Calculated properties

crystal; system; theory; remark; binding energy per interface between layers [meV/Å²]
5-layer stack of BN in Ab Bc Cb Ba Ac stacking; stacking listed bottom to top, anions in uppercase; optB86b-vdW; "not checked against measurements; this method probably binds layers somewhat too strongly"; 25.48